{"compound": "SrMgF4 (strontium magnesium tetrafluoride)", "space_group": "Cmc2_1", "system": "(010) slab, 22.1 Å thick", "method": "PBE0@PBE", "ionization energy [eV]": 10.16}
{"compound": "wolframite-type scandium orthoniobate", "space_group": "P2/c", "system": "(001) slab, 5.1 Å thick", "method": "HSE06", "ionization energy [eV]": 7.84}
{"compound": "SnZnS2", "space_group": "R3m", "system": "isolated sheet, layer number N = 1", "method": "rev-vdW-DF2", "remark": "doubtful", "ionization energy [eV]": 6.20}
{"compound": "LiAlBr4", "space_group": "Cmmm", "system": "(100) surface, 16.8 Å film", "method": "HSE06@PBE", "ionization energy [eV]": 6.96}
{"compound": "C-type lutetium disilicate", "system": "(110) slab, 10.6 Å thick", "method": "AM05", "ionization energy [eV]": 6.48}
{"compound": "GaBP2", "space_group": "P3m1", "system": "(11-20) slab, 5.3 Å thick", "method": "PBE", "ionization energy [eV]": 5.32}
{"compound": "AlCl3 (aluminium trichloride)", "system": "V_Al× in a sheet, periodic cell with 32 atoms", "method": "PBEsol", "ionization energy [eV]": 7.37}
{"compound": "SnGe2SeTe2", "space_group": "P3m1", "system": "(11-20) slab, 6.4 Å thick", "method": "PBE", "remark": "doubtful: the cell's symmetry or starting geometry may have kept it from a lower structure", "ionization energy [eV]": 4.83}